Computed values

[DFT-HSE06] antifluorite Rh2As: mean atomic volume = 15.1 Å³ per atom